Calculated properties

AuSbS3 (space group Pbcm) | r2SCAN+rVV10 | V/N 22.6 A^3/atom